DFT results

HSE06 run on Sc2HfAs3 [I4/mmm] (remark: doubtful: it includes the strain energy of another functional's geometry) finished: formation energy per atom = -1.5 eV/atom
HSE06 run on ordered PbCd2Se1.5Te1.5 [Cm, #8] finished: average volume per atom = 34 A^3/atom